DFT results

## Fe6Al3VSi2 (space group Cmmm), +1.6% uniaxial strain along [001]
HISS results
calculated E_g: 0.0 eV

## ScRh2NiB (space group #123), (110)-plane biaxial strain: -3%
HSE06 hybrid DFT results
calculated E_g: 0.0 eV

## Cu2SnBr6 (space group R-3), at 2 GPa
DD-RSH-CAM results
calculated E_g: 2.6 eV

## In4PSb3 (space group #38)
HSE06 hybrid DFT results
calculated E_g: 0.0 eV

## Zr2AgIn (space group #47)
HSE06 hybrid DFT results
calculated E_g: 0.0 eV

## α-NaFeO2-type SrHfN2
HSE06 hybrid DFT results
calculated E_g: 1.0 eV

## BaCdTe2 (space group #119), in the BaCuTe2 lattice
HSE06 hybrid DFT results
calculated E_g: 0.0 eV

## BaCu3O4 (space group #65), +4.5% strain applied along the [001] axis
HSE06 hybrid DFT results
remark: doubtful
calculated E_g: 2.6 eV